{"formula": "hexagonal GaCdGd", "sg": "#189", "xc": "r²SCAN", "remark": "the magnetic order is undecided", "maximum local magnetic moment [μ_B]": 7.17, "μ0M [T]": 0.00, "absolute spin polarisation at the Fermi level [%]": 0.00, "FM stabilisation energy against the most favourable competing order [meV per magnetic atom]": -23}
{"formula": "Heusler InPd2Y", "xc": "r²SCAN", "density [g/cm^3]": 8.95, "energy relative to the most stable decomposition products [meV per atom]": 7, "DOS(EF) [per eV per atom]": 0.48}
{"formula": "Cu2CdSiTe2Se2", "sg": "C2", "xc": "r²SCAN", "net spin moment [μB per atom]": 0.00}
{"formula": "rhombohedral Cd4HgTe5", "sg": "#160", "case": "temperature: 600, bands: hse06, carriers: holes, doping: 19", "xc": "r2SCAN's bands fitted to HSE06's (without spin-orbit coupling)", "HSE06 band gap of the band structure used [eV]": 1.05}
{"formula": "orthorhombic Nb2NdCsO7", "sg": "#26", "xc": "HSEsol", "density [g/cm^3]": 5.83, "energy relative to the most stable decomposition products [meV per atom]": 8}
{"formula": "PaRhAl5", "sg": "P4/mmm", "case": "(102) surface", "xc": "r²SCAN", "surface energy per unit area [J/m2]": 1.75}
{"formula": "tetragonal Sc4GeSe3", "sg": "#139", "xc": "r²SCAN", "net spin moment [μB per atom]": 0.00}
{"formula": "ThZr2Co9", "sg": "R-3m", "case": "(01-18) surface", "xc": "r²SCAN", "surface energy per unit area [J/m2]": 2.11}